r²SCAN run on Rh3Ir2O7 (P3) finished: density = 9.97 g/cm³, energy above competing phases = 152 meV/atom, cohesive energy = 4.92 eV/atom, states at Fermi level = 0.21 per eV per atom
r²SCAN run on BaFe₂N₂ (No. 72), without spin polarization finished: density = 5.59 g/cm³, cohesive energy = 4.42 eV/atom, states at Fermi level = 0.521 per eV per atom
r2SCAN+rVV10 run on MgBeS₂ (No. 156) finished: density = 2.54 g/cm³, energy above competing phases = 52 meV/atom, cohesive energy = 4.38 eV/atom, states at Fermi level = 0.04 per eV per atom
r²SCAN run on Ag₂Zn₂SiO₅ (No. 5) finished: density = 6.04 g/cm³, energy above competing phases = 64 meV/atom, cohesive energy = 4.32 eV/atom
r²SCAN run on SrCuIn₄ (No. 63), without spin polarization finished: density = 6.95 g/cm³, cohesive energy = 2.89 eV/atom, states at Fermi level = 0.291 per eV per atom
r2SCAN+U run on Cu₇PdO₆ (No. 12) finished: density = 6.28 g/cm³, energy above competing phases = 25 meV/atom
r²SCAN run on ScPdB (No. 69) finished: density = 6.73 g/cm³, energy above competing phases = 89 meV/atom, cohesive energy = 5.59 eV/atom, states at Fermi level = 0.30 per eV per atom
r2SCAN+rVV10 run on ZrOSe (P4/nmm) finished: density = 6.92 g/cm³, energy above competing phases = 20 meV/atom, cohesive energy = 6.51 eV/atom
r2SCAN+U+rVV10 run on FeScSb₂O₆ (No. 14) finished: density = 5.99 g/cm³, energy above competing phases = 168 meV/atom
r²SCAN run on YIn₂N₃ (No. 160) finished: density = 6.44 g/cm³, energy above competing phases = 79 meV/atom, cohesive energy = 4.52 eV/atom
r2SCAN+U run on Mn₂Rh₂S₅ (No. 29) finished: density = 4.84 g/cm³, energy above competing phases = 36 meV/atom
r²SCAN run on MgVCr₂C₂ (No. 194) finished: density = 4.90 g/cm³, energy above competing phases = 36 meV/atom, cohesive energy = 4.93 eV/atom, states at Fermi level = 0.36 per eV per atom
r²SCAN run on Hf₄Mo₄N₃ (No. 123) finished: density = 12.26 g/cm³, cohesive energy = 6.76 eV/atom, states at Fermi level = 0.359 per eV per atom
r2SCAN+rVV10 run on Mn₄HTe₂Br₃ (No. 4) finished: density = 4.55 g/cm³, energy above competing phases = 88 meV/atom, cohesive energy = 3.26 eV/atom
r²SCAN run on Cu₃ScO₃ (No. 52) finished: density = 5.62 g/cm³, energy above competing phases = 59 meV/atom, cohesive energy = 5.11 eV/atom
r²SCAN run on In2NbO3 (P21) finished: density = 6.17 g/cm³, energy above competing phases = 45 meV/atom, cohesive energy = 5.21 eV/atom, states at Fermi level = 0.14 per eV per atom